- amorphous InGaZnO4 with a low mass density of 5.53 g cm⁻³, In atom (with a share of the trapped electrons; neighbours O at 2.16, 2.16, 2.20 and 2.25 Å; nearest metal Ga at 2.65 Å; 1.69 Å from the defect) at an O vacancy (charge 0; the missing O was bonded to 3 In and 1 Ga; nearest metals In at 1.7 Å, Ga at 1.8 Å, In at 2.4 Å, In at 2.6 Å and Zn at 3.3 Å): HSE06 on r2SCAN geometries (remark: such values missed their lab check, which had only other elements; a learned potential made the glass) C_Q(¹¹⁵In) 254 MHz, electric field gradient asymmetry parameter 0.43